First-principles data

According to r²SCAN ΔSCF on HSE06 geometries, an O atom (bonded to 2 Si at 1.65 to 1.66 Å with an angle of 139°; 2.6 Å from the defect's centre; 2.9 Å into the amorphous SiO2 from the Si/SiO2 interface at the channel's upper face) at an O vacancy (charge 0; 2.2 Å into the amorphous SiO2 from the Si/SiO2 interface at the channel's upper face) in a stack of Hf$_{0.5}$Zr$_{0.5}$O$_{2}$ on SiO$_{2}$/Si(001) (remark: atoms' shifts narrowly missed their lab check; one small model of the interface) has an E$_{B}$(O 1s, with defect) − E$_{B}$(O 1s, same atom without defect) of -0.39 eV.
According to B3LYP-D4/C-PCM with no outer waters, [Ce(NH$_{2}$O)(H$_{2}$O)$_{6}$]²⁺(aq) (distorted dodecahedral, doublet, ligand bound by 1 O on N and 1 amine N; ligand, in any protonation state: hydroxylamine) has a max. harmonic vib. freq. of 3841 1/cm.
According to r²SCAN+rVV10, Sn(NMe2)4 adsorbed on Si(100)-(2×1), with one Cl on each dimer atom (coverage 0.85 per nm², intact) (remark: not checked against measurements; the gap nearly closes, so it's sensitive to the cell and method; at best metastable, as a reacted form is lower in r2SCAN+rVV10) has an adsorption energy (negative if bound) of -0.58 eV.
According to PBE0-D3(BJ)/SMD//B3LYP-D4, the bond-cleaving attack of water, assisted by ethylenediamine (en), on the Si–N bond of the Si3N4 cluster model SiF$_{3}$-NHSiH$_{3}$ in the aqueous phase (3 additional explicit water molecules, 1 M etchant, associative mechanism) (remark: this method missed its lab check) has a reactant-complex free energy at 25 °C, referenced to the free reactants of 19.5 kJ/mol, a free energy of intermediate 1 (adduct) at 25 °C with respect to the separated reactants of -5.6 kJ/mol, a G(TS2, 2 H transfers) − G(separated reactants) at 25 °C of -9.5 kJ/mol, a ΔG(IM2) relative to isolated reactants (adduct, T = 25 °C) of -52.5 kJ/mol, a TS3 free energy referenced to the free reactants (H transfer, 25 °C) of -12.3 kJ/mol and a Gibbs free energy of the third intermediate (adduct) relative to the separated reactants at 25 °C of -21.8 kJ/mol.